First-principles data

ZrN (Fm-3m) (in uniaxial strain normal to (110), lateral lattice held) was studied in r2SCAN (remark: past the first instability in r2SCAN), where its Zr-N bond length (most elongated bond of this type) under a tensile strain of 18% equals 2.508 angstrom, its Zr-N bond length (most elongated bond of this type) under a tensile strain of 21% equals 2.545 angstrom, its Zr-N bond length (most elongated bond of this type) under a tensile strain of 24% equals 2.583 angstrom, its Zr-N bond length (most elongated bond of this type) under a tensile strain of 27% equals 2.621 angstrom, its Zr-N bond length (most elongated bond of this type) under a tensile strain of 30% equals 2.659 angstrom and its Zr-N bond length (most elongated bond of this type) under a tensile strain of 33% equals 2.698 angstrom.